Calculated properties

Calculations on the (10-11) surface of Sr4S3 (space group R-3m) (3.6 Å film) with MS0 (remark: doubtful: it includes the strain energy of another functional's geometry) yield a γ_surf of 0.64 J m⁻².
With DFT-r2SCAN, we obtain for Al at the In position in PdAu3In intermetallic (space group C2/c) (1 in 6) a DOS near E_F (about ±0.4 eV) of 0.278 states/eV per atom.
Calculations on LaTl5Te4 (lanthanum thallium telluride) (space group C2/m) with DFT (LDA) (remark: doubtful: it includes the strain energy of another functional's geometry) yield a formation enthalpy of -0.47 eV per atom.
With DFT-r2SCAN, we obtain for InAl4As4Sb (space group Cm) a hole effective mass (harmonic mean over directions) of 0.265 m_e.
Calculations on the (100) face of InAlN2 (indium aluminum nitride) (space group Pna2_1) (8.6 Å film) with DFT-PBEsol yield an electron affinity χ of 4.34 eV.
Calculations on a neutral Te-site vacancy in Au2AgAlTe4 (gold silver aluminum telluride) (space group I-42m) (32-atom cell, from the pure elements) with DFT-HSE06 (remark: doubtful: it includes the strain energy of another functional's geometry) yield a formation energy of 0.94 eV.
With DFT-r2SCAN, we obtain for Zn at the Pt position (site 1 of 4) in Mg2ZrPt9 intermetallic (space group P4/mmm) (1 in 18) a DOS near E_F (about ±0.4 eV) of 0.577 states/eV per atom.
With r²SCAN+SOC, we obtain for a neutral Cu-on-Pt antisite in PtNiCuAl3 intermetallic (space group P3m1) (36-atom cell) a DOS near E_F (about ±0.4 eV) of 0.253 states/eV per atom.
Calculations on Cr at the Mo position (site 2 of 3) in WMo3S2Se6 (space group Pm) (1 in 6) with DFT-PBEsol (remark: doubtful: it includes the strain energy of another functional's geometry) yield a substitutional energy of 0.68 eV.
With DFT-r2SCAN, we obtain for Ti5WGe2Si2 (space group Cmmm) a DOS near E_F (about ±0.2 eV) of 0.725 states/eV per atom.
Calculations on S at the O position in zircon-type LuVO4 (1 in 24) with DFT-PBEsol yield a calculated widest DOS gap near the Fermi level E_F of 2.172 eV and a calculated energy gap between occupied and unoccupied states of 2.172 eV. Experiment gives undoped LuVO4 (I41/amd) a band gap of 3.8 eV (single crystal).
With r²SCAN+SOC, we obtain for the (0001) face of rhombohedral SmOF (6.4 Å film) a DOS near E_F (about ±0.2 eV) of 1.747 states/eV per atom, a maximum local spin moment of 4.861 μB and a maximum magnitude of the site-projected orbital moment of 0.696 μB.